Simulation summary

Crystal; Symmetry; Case; Method; Remark; Result
ordered GaSb₀.₇₅As₀.₂₅; P4̄3m; O dopant on an As site; DFT-HSE06; -; "(+/0) donor level above the valence band 0.39 eV; (+/0) donor level below the conduction band 0.07 eV; (0/-) acceptor level above the valence band 0.41 eV; (0/-) acceptor level below the conduction band 0.06 eV"
Sc₃IrO; Cmcm; (130) face, outermost layer Ir, subsurface Sc; DFT-r2SCAN; -; Ir surface-atom displacement along the outward normal, referenced to the slab center -0.29 angstrom
Ag₂BiSbSe₄; Imma; N dopant on a Se site, 8h site at (0, 0.0, 0.25); r2SCAN with HSE06 band edges; -; "(0/-) acceptor level above the valence band 0.00 eV; (0/-) acceptor level below the conduction band 0.66 eV"
Ge₂SiO₆; C2/c; Al dopant on a Ge site; DFT-HSE06; further charges may be stable; "(0/-) acceptor level above the valence band 1.32 eV; (0/-) acceptor level below the conduction band 4.58 eV"
Rb2Cu(H2P2O7)2·2H2O; P-1; (010) surface, ending in half a plane of O over H; DFT-r2SCAN; -; local moment on the copper atoms nearest the surface 0.74 μ_B
BiAlO₄; Cmmm; (010) face, outermost layer O, subsurface BiAlO₂, from the bulk band edges; DFT-HSE06; -; VBM depth below vacuum 8.97 eV
Ba₁₃Sn₈Si₆As₂₂; I4̄2m; vacancy on the As sublattice, Wyckoff position 8i (0.17, 0.17, 0.97); r2SCAN+rVV10 with HSE06 band edges; -; "ZPL for capture of a valence-band hole (initial charge state -1) 0.71 eV; reorganization energy for hole capture by the q = -1 defect 0.38 eV; ⟨ħω⟩ (h⁺ capture, initial q = -1) 9 meV; lower bound on the Huang–Rhys factor S for hole capture in charge state -1 44.3; classical activation barrier to radiationless hole capture at a centre of charge -1 0.07 eV"
Ca₃Ni₂O₇; Cmc2₁; -; r2SCAN+U; -; calculated E_CBM − E_VBM in the gapped spin channel 1.44 eV